Calculated properties

We ran r²SCAN+rVV10 with HSE06 band edges on monolayer ZrSe$_2$ stacked on monolayer GaSe (remark: this method failed a lab check: barrier for holes) and found that its hole barrier from the lower sheet into the upper is -0.397 eV.
When Mg$_2$Si(111) with a Xe(111) overlayer is calculated with r²SCAN+rVV10, the work of separation is 0.153 J/m², the shortest distance across is 3.42 Å and the interface dipole is -0.799 eV.
When SnSb2Te4 on WSTe is calculated with r²SCAN+rVV10 with HSE06 band edges (remark: this method failed a lab check: barrier for holes), the hole barrier from the lower sheet into the upper is 0.289 eV.
We ran r²SCAN+rVV10 with HSE06 band edges on SrGeTeO$_6$(11-22) contacted by Cu(111), fit 2 (remark: this method failed a lab check: a barrier's change between two metals on one substrate) and found that its electron barrier is 1.70 eV and its hole barrier is 3.55 eV.
We ran r²SCAN+rVV10 with HSE06 band edges on a hexagonal GaN(11-20)/GaP(110) junction, fit 2 and found that its valence offset (film less substrate) is -1.19 eV and its conduction offset (film less substrate) is -0.207 eV.
We ran r²SCAN+rVV10 with HSE06 band edges on K$_2$HgO$_2$(001) contacted by Ga(001) (remark: this method failed a lab check: a barrier's change between two metals on one substrate) and found that its electron barrier is 0.757 eV and its hole barrier is 2.53 eV.
When Si(001) contacted by Ni$_3$Si is calculated with r²SCAN with HSE06 band edges, the electron barrier is 0.595 eV and the hole barrier is 0.524 eV.
When a cubic LaAlO$_3$(110)/cubic ZrO$_2$(110) junction is calculated with r²SCAN+rVV10 with HSE06 band edges, the valence offset (film less substrate) is -0.756 eV and the conduction offset (film less substrate) is -0.882 eV.
We ran r²SCAN+rVV10 on Ge$_4$As$_2$Te$_7$(0001) with a Cu$_2$MgSiS$_4$(010) overlayer and found that its work of separation is 0.273 J/m², its shortest distance across is 3.51 Å and its interface dipole is 0.0116 eV.
We ran r²SCAN+rVV10 on DyH$_2$(111) with a Pt(111) overlayer, fit 2 and found that its work of separation is 3.85 J/m², its shortest distance across is 1.66 Å and its contact potential is 2.88 eV.
When P4/mmm MnPd(110) on Pnma SrGd2O4(100) is calculated with r²SCAN+rVV10 (remark: this method failed a lab check: work of separation), the work of separation is 1.10 J/m².
When CdCl$_2$(0001) contacted by Nb(110) is calculated with r²SCAN+rVV10 with HSE06 band edges (remark: this method failed a lab check: a barrier's change between two metals on one substrate), the electron barrier is -0.133 eV and the hole barrier is 4.99 eV.
When Cmcm CrB(111) on Pbam Ca2SnO4(101) is calculated with r²SCAN+rVV10, the shortest distance across is 1.40 Å and the interface dipole is 2.72 eV.
When Hf$_2$N$_2$S(0001) with a V$_3$Sb(111) overlayer is calculated with r²SCAN+rVV10, the shortest distance across is 1.83 Å and the interface dipole is -0.566 eV.
We ran r²SCAN+rVV10 on GaAs(110) with a SrSnO$_3$(001) overlayer and found that its work of separation is 1.37 J/m², its shortest distance across is 1.95 Å and its interface dipole is -1.19 eV.
When Sc6Co2Si [Immm] is calculated with r2SCAN, the bulk modulus is 86 GPa.
We ran r²SCAN+rVV10 with HSE06 band edges on monolayer ZrNBr stacked on monolayer SnS$_2$ and found that its electron barrier from the lower sheet into the upper is 0.505 eV.
We ran r²SCAN+rVV10 with HSE06 band edges on a NbO$_2$(101)/hexagonal CdSe(11-20) junction and found that its valence offset (film less substrate) is 1.04 eV and its conduction offset (film less substrate) is 1.10 eV.
We ran r²SCAN+rVV10 on KDyS$_2$(10-14) with a HfS$_2$(0001) overlayer and found that its work of separation is 0.295 J/m², its shortest distance across is 3.19 Å and its interface dipole is 0.330 eV.
When GaP(110) with a K$_2$Se(110) overlayer is calculated with r²SCAN+rVV10, the work of separation is 0.664 J/m², the shortest distance across is 2.47 Å and the interface dipole is -2.53 eV.
We ran r²SCAN+rVV10 on Ni$_3$Si(100) with a NdTe(100) overlayer and found that its work of separation is 2.51 J/m², its shortest distance across is 2.51 Å and its contact potential is -1.65 eV.
We ran r²SCAN+rVV10 with HSE06 band edges on LaVO$_4$(010) contacted by Nb(110) (remark: this method failed a lab check: a barrier's change between two metals on one substrate) and found that its electron barrier is 0.639 eV and its hole barrier is 4.48 eV.
When RuP$_2$(010) with a TlSbTe$_2$(0001) overlayer is calculated with r²SCAN+rVV10, the work of separation is 0.667 J/m², the shortest distance across is 2.77 Å and the interface dipole is -1.26 eV.
We ran r²SCAN+rVV10 with HSE06 band edges on CsCl(110) contacted by Sc$_3$InN(100) (remark: this method failed a lab check: a barrier's change between two metals on one substrate) and found that its electron barrier is 1.35 eV and its hole barrier is 5.24 eV.